Calculated properties

Q: What does rev-vdW-DF2//r2SCAN+rVV10 give for the reaction [C2H4]H* + RuO4 → [C2H4]ORuO2(OH)* at a full inhibitor layer of iodoethane (bound by EtI → C2H5* + I*; 2.7 per nm²) on Cu (111), bare (1.48 nm² cell) (remark: not checked against measurements)?
A: The reaction energy from the separated reactants to the adsorbed products is -2.61 eV.

Task: estimate the RPBE//rev-vdW-DF2 result for the bond-breaking step that turns adsorbed CH3CCHC into adsorbed CH2CCHC plus hydrogen adatom on Co/Si-terminated CoSi(100) (remark: not checked against measurements).
Answer: energy change of the surface reaction, each species adsorbed on its own 0.60 eV

Task: estimate the RPBE//rev-vdW-DF2 result for the reaction SiCl* + H* → HCl* + Si* on Si-terminated ZrSi2(021) (axes c < a < b) (remark: not checked against measurements).
Answer: energy change of the surface reaction, each species adsorbed on its own 1.69 eV

Q: What does rev-vdW-DF2 give for the dissociation step *CCHCHCHCCHC → *CCHCHCHC + *CHC on the (111) facet of Ni (remark: not checked against measurements)?
A: The energy change of the surface reaction, each species adsorbed on its own is -0.25 eV.

Q: What does RPBE//rev-vdW-DF2 give for the bond-breaking step that turns adsorbed AlClI3 into adsorbed AlClI2 plus iodine adatom on Al/Ni-terminated NiAl(110) (remark: this method puts whole depositions too far uphill; an adsorbate has partly split; a pose with a barely broken bond is lower)?
A: The energy change of the surface reaction, each species adsorbed on its own is -0.24 eV.

Task: estimate the optB88-vdW//rev-vdW-DF2 result for the SiI* → I* + Si* step on silicon-terminated NbSi2(10-12) (remark: not checked against measurements; a pose with a barely broken bond is lower).
Answer: energy change of the surface reaction, each species adsorbed on its own -0.29 eV

Task: estimate the RPBE//rev-vdW-DF2 result for the bond-breaking step that turns adsorbed CH3NCH2 into adsorbed CH3NCH plus hydrogen adatom on N/Ti-terminated TiN(100) (remark: not checked against measurements).
Answer: energy change of the surface reaction, each species adsorbed on its own 0.66 eV

Q: What does rev-vdW-DF2 give for the reaction Rh(hfac)* + H* → Rh* + Hhfac* on Rh(111) (Hhfac: hexafluoroacetylacetone (enol), hfac: hexafluoroacetylacetonate) (remark: this method puts whole depositions too far uphill)?
A: The energy change of the surface reaction, each species adsorbed on its own is 0.16 eV.

Q: What does rev-vdW-DF2 on r2SCAN+rVV10 geometries give for the reaction Si-C + HF → Si-F + H-C of one molecule with one Si-C bond in a-SiBCN (8 at.% H, Si28B24N54C8H10 supercell) (at one 1.9 Å bond picked for a low transition state, with the attacked Si bonded to 3 N and 1 C, and the leaving C to 2 B and 2 Si at angles of 91°, 109° and 118° to the bond) (remark: the same calculation in r2SCAN+rVV10 missed its lab check on reaction energies; the glass is a bond-switching model; this glass's gap and easiest reactions may be those of defects; the molecule splits at another bond first; the attacked bond doesn't fully break)?
A: The ΔrE relative to the infinitely separated molecule and glass, negative if exoergic is 0.18 eV.

Q: What does rev-vdW-DF2//r2SCAN+rVV10 give for the reaction Si-H* + SiCl4 → Si-Cl* + SiHCl3 on H–Si(110) (every top-layer Si singly H-terminated) (1.25 nm² cell) (remark: not checked against measurements)?
A: The reaction energy from the separated reactants to the adsorbed products is -0.39 eV, the reaction energy from the separated reactants to the separated products is -0.10 eV and the product desorption energy is 0.29 eV.

Task: estimate the RPBE//rev-vdW-DF2 result for the reaction CH2CNC* → CH2C* + CN* on Ru(0001) (remark: not checked against measurements).
Answer: energy change of the surface reaction, each species adsorbed on its own -0.82 eV

Task: estimate the rev-vdW-DF2//r2SCAN+rVV10 result for the reaction O-H* + Ru(tmm)(CO)3 → O-Ru(CO)3(tmm·H)* (Ru(tmm)(CO)3 = tricarbonyl(trimethylenemethane)ruthenium) on m-ZrO2(-111) hydroxylated with 4.5 bridging OH nm⁻² (1.33 nm² cell) (remark: not checked against measurements).
Answer: reaction energy from the separated reactants to the adsorbed products -0.34 eV

Q: What does rev-vdW-DF2 give for CH3N(C)CCHN(CH2)CH2* → CH2N(CH2)CHC* + CH3NC* over Ni-terminated δ-Ni2Si (100) (b < a < c) (remark: not checked against measurements)?
A: The energy change of the surface reaction, each species adsorbed on its own is -0.17 eV.

Q: What does optB88-vdW//r2SCAN+rVV10 give for the reaction [C5H14NSi]* + MoO2Cl2 → Cl* + [C5H14NSi]MoO2Cl* at a full inhibitor layer of (dimethylamino)trimethylsilane (bound by SiMe3(NMe2) → SiC5H14N* + ½ H2; 2.0 per nm²) on Co (0001), bare (1.47 nm² cell) (remark: not checked against measurements; other bonds change too)?
A: The reaction energy from the separated reactants to the adsorbed products is -2.98 eV.

Q: What does optB88-vdW//rev-vdW-DF2 give for O atom transfer from adsorbed MoOCl2 to the Si-terminated (112) surface of tetragonal MoSi2, leaving MoCl2* (remark: this method puts whole depositions too far uphill)?
A: The energy change of the surface reaction, each species adsorbed on its own is -0.62 eV.

Q: What does rev-vdW-DF2 on r2SCAN+rVV10 geometries give for the reaction Al-N + HF → Al-F + H-N of one molecule with one Al-N bond in a-AlN (at one 1.86 Å bond picked as typical, with the attacked Al bonded to 4 N, and the leaving N to 4 Al at angles of 84°, 112° and 136° to the bond) (remark: the same calculation in r2SCAN+rVV10 missed its lab check on reaction energies; a learned potential made the glass; other bonds change too; the search is unsure in glasses with a metal; the molecule falls apart with no barrier; the attacked bond doesn't fully break)?
A: The ΔrE relative to the infinitely separated molecule and glass, negative if exoergic is 0.24 eV.

Task: estimate the optB88-vdW//r2SCAN+rVV10 result for the reaction MoO2Br* + H2 → MoHOBr(OH)* on amorphous SiO2 at 4.1 OH per nm² with surface O-MoO2Br* formed via O-H* + MoO2Br2 → O-MoO2Br* + HBr (1.45 nm² cell) (remark: not checked against measurements; one patch of a glass that a learned potential made; the slab has a lower form).
Answer: reaction energy from the separated reactants to the adsorbed products 0.11 eV

Task: estimate the rev-vdW-DF2//r2SCAN+rVV10 result for the reaction Ru(dmbd)(CO)3 → C9H9O3Ru* + H* (dissociative adsorption; dmbd = 2,3-dimethylbutadiene) on Pt(111), with a quarter layer of O in fcc hollows (2×2) (1.07 nm² cell) (remark: not checked against measurements; its electronic state is in doubt).
Answer: reaction energy ΔE, separated reactants → product -0.15 eV and reaction energy ΔE, separated reactants → product, at the most favorable site found -1.15 eV

Q: What does ωB97M-V//r2SCAN+rVV10 with a CCSD(T) cluster correction give for the reaction PH2* → PH* + H* (decomposition of an adsorbed fragment; the group's H moves to a surface C atom that is two bonds from its site) at two neighbouring atoms of a step's edge (C-PH2 and bare C) on otherwise H-covered 4H-SiC(0001) with bilayer steps (2.62 nm² cell) (remark: not checked against measurements)?
A: The reaction energy (ΔE_rxn) is -1.15 eV.

Q: What does optB88-vdW//rev-vdW-DF2 give for the reaction Mo((CH3)3CN)2(N(CH3)2)2* → Mo(CH3C(CH2)(CH3)N)((CH3)3CN)(N(CH3)2)2* + H* on Mo(111) (remark: this method puts whole depositions too far uphill)?
A: The energy change of the surface reaction, each species adsorbed on its own is -0.27 eV.

Task: estimate the optB88-vdW//rev-vdW-DF2 result for cleavage of hydrogen from surface-bound CH3CH2CH3, with CH3CH2CH2 and H both staying adsorbed, on NiSi2(111) terminated by silicon (remark: not checked against measurements).
Answer: energy change of the surface reaction, each species adsorbed on its own -0.37 eV

Q: What does HSE06-D3(BJ)//r2SCAN+rVV10 with a CCSD(T) cluster correction give for the reaction CH3* + H* → CH4(g) (recombinative desorption) at two neighbouring rebonded atoms at a step's foot (Si-CH3 and Ge-H) on otherwise Cl-covered Si(001)-2×1 with rebonded SB steps (4.73 nm² cell) (remark: not checked against measurements)?
A: The E_rxn, adsorbed final state, no desorption is 1.81 eV.

Q: What does r2SCAN+rVV10//rev-vdW-DF2 give for NH + O → OH + N (all species adsorbed on Si-terminated IrSi(011), unit cell with b < a < c) (remark: not checked against measurements)?
A: The energy change of the surface reaction, each species adsorbed on its own is -0.27 eV.

Q: What does RPBE//rev-vdW-DF2 give for the reaction Si3H8* → SiH3SiH2SiH2* + H* on Ru/Si-terminated CsCl-type RuSi(110) (remark: not checked against measurements; an adsorbate has partly split)?
A: The energy change of the surface reaction, each species adsorbed on its own is 0.15 eV.